Calculated properties

DFT (r2SCAN) gives Na2ScTiSe4 (P2/m) a net magnetization of 0.12 μB per atom.